DFT results

r2SCAN run on HZO in Pc, (V_Zr + F_O) complex, ferroelectric orthorhombic phase with alternating (001) planes of Hf and Zr, q = -1, at the O site neighboring 2 Hf at 2.04–2.13 Å and 1 Zr at 2.17 Å (remark: such values missed their lab check) finished: initial-state O 1s BE shift vs. pristine bulk (one atom at 3.3 Å from the defect center, lower-valued of 2 distinct environments there) = -0.83 eV, O 1s BE shift vs. defect-free bulk in the initial-state approximation (single atom 3.3 Å from the defect centre, higher-valued of 2 environments at this distance) = 0.08 eV, O 1s binding energy shift relative to defect-free bulk in the initial-state approximation (single atom 3.5 Å from the defect centre) = -0.24 eV, O 1s binding energy shift relative to defect-free bulk in the initial-state approximation (single atom 3.6 Å from the defect centre) = -0.78 eV, initial-state O 1s BE shift vs. pristine bulk (one atom at 3.7 Å from the defect center, lower-valued of 2 distinct environments there) = -0.22 eV, O 1s BE shift vs. defect-free bulk in the initial-state approximation (single atom 3.7 Å from the defect centre, higher-valued of 2 environments at this distance) = -0.10 eV
r2SCAN run on α-Al2O3 in R-3c, Mg on Al's site next to a vacancy of O, charge -1 (remark: such values missed their lab check) finished: O 1s binding energy shift relative to defect-free bulk in the initial-state approximation (single atom 2.2 Å from the defect centre) = -0.79 eV, O 1s binding energy shift relative to defect-free bulk in the initial-state approximation (single atom 2.3 Å from the defect centre) = -0.88 eV, initial-state E_B(defective) − E_B(pristine) for O 1s, averaged over 2 atoms 2.4 Å from the defect center = -0.98 eV, O 1s binding energy shift relative to defect-free bulk in the initial-state approximation (single atom 2.7 Å from the defect centre) = -0.21 eV, initial-state O 1s BE shift vs. pristine bulk (one atom at 2.9 Å from the defect center, lower-valued of 2 distinct environments there) = -0.36 eV, O 1s BE shift vs. defect-free bulk in the initial-state approximation (single atom 2.9 Å from the defect centre, higher-valued of 2 environments at this distance) = -0.30 eV
r2SCAN run on β-Ga2O3 in C2/m, Al on Ga's site next to F on O's site, charge +1, on the Ga site with 6 O at 1.94 to 2.07 Å and the O site with 3 Ga at 1.84 to 1.94 Å (remark: such values missed their lab check) finished: initial-state ΔE_B(O 1s) w.r.t. perfect crystal (avg. of 2 atoms at r = 2.1 Å from defect center, lower-valued of 2 site types at this r) = 0.28 eV, O 1s BE shift vs. defect-free bulk in the initial-state approximation (single atom 2.1 Å from the defect centre, higher-valued of 2 environments at this distance) = 0.54 eV, O 1s binding energy shift relative to defect-free bulk in the initial-state approximation (single atom 2.2 Å from the defect centre) = 0.19 eV, O 1s binding energy shift relative to defect-free bulk in the initial-state approximation (single atom 2.9 Å from the defect centre) = 0.29 eV, O 1s binding energy shift relative to defect-free bulk in the initial-state approximation (single atom 3.0 Å from the defect centre) = 0.48 eV, O 1s binding energy shift relative to defect-free bulk in the initial-state approximation (single atom 3.1 Å from the defect centre) = 0.50 eV
r2SCAN run on monoclinic HfO2 in P21/c, Al on Hf's site next to Al on Hf's site, charge -2 (remark: such values missed their lab check) finished: O 1s binding energy shift relative to defect-free bulk in the initial-state approximation (single atom 1.2 Å from the defect centre) = -1.07 eV, O 1s binding energy shift relative to defect-free bulk in the initial-state approximation (single atom 2.0 Å from the defect centre) = -0.65 eV, O 1s binding energy shift relative to defect-free bulk in the initial-state approximation (single atom 2.1 Å from the defect centre) = -0.60 eV, O 1s binding energy shift relative to defect-free bulk in the initial-state approximation (single atom 2.3 Å from the defect centre) = -0.57 eV, O 1s binding energy shift relative to defect-free bulk in the initial-state approximation (single atom 2.7 Å from the defect centre) = -0.69 eV, initial-state E_B(defective) − E_B(pristine) for O 1s, averaged over 2 atoms 2.8 Å from the defect center = -0.61 eV
r2SCAN run on IGZO in P2/m, (V_O + Sn_Ga) complex, +1 charge state, Ga and Zn arranged in ordered rows, O site with distances O–Ga 1.88–2.15 Å (×2) and O–Zn 1.97 Å (×2) (remark: such values missed their lab check) finished: O 1s binding energy shift relative to defect-free bulk in the initial-state approximation (single atom 4.5 Å from the defect centre) = 0.61 eV
r2SCAN run on anatase (titania), Sb_Ti, q = +1 (remark: such values missed their lab check) finished: initial-state E_B(defective) − E_B(pristine) for O 1s, averaged over 6 atoms 2.0 Å from the defect center = 0.25 eV, O 1s binding energy shift relative to defect-free bulk in the initial-state approximation (single atom 3.9 Å from the defect centre) = 0.08 eV, initial-state E_B(defective) − E_B(pristine) for O 1s, averaged over 2 atoms 4.8 Å from the defect center = 0.14 eV
r2SCAN run on periclase (magnesia), (H_i + H_i) complex, q = 0 (remark: such values missed their lab check) finished: O 1s binding energy shift relative to defect-free bulk in the initial-state approximation (single atom 1.6 Å from the defect centre) = -0.24 eV, initial-state E_B(defective) − E_B(pristine) for O 1s, averaged over 3 atoms 2.4 Å from the defect center = -0.20 eV, initial-state E_B(defective) − E_B(pristine) for O 1s, averaged over 3 atoms 3.1 Å from the defect center = 0.10 eV, initial-state E_B(defective) − E_B(pristine) for O 1s, averaged over 2 atoms 4.0 Å from the defect center = -0.22 eV
r2SCAN run on tetragonal germania, (N_O + As_Ge) complex, q = 0 (remark: such values missed their lab check) finished: initial-state E_B(defective) − E_B(pristine) for O 1s, averaged over 2 atoms 2.9 Å from the defect center = -0.14 eV, initial-state E_B(defective) − E_B(pristine) for O 1s, averaged over 2 atoms 3.0 Å from the defect center = -0.10 eV, initial-state E_B(defective) − E_B(pristine) for O 1s, averaged over 2 atoms 3.5 Å from the defect center = -0.14 eV, O 1s binding energy shift relative to defect-free bulk in the initial-state approximation (single atom 3.6 Å from the defect centre) = -0.09 eV, Ge 2p binding energy shift relative to defect-free bulk in the initial-state approximation (single atom 3.6 Å from the defect centre) = 0.17 eV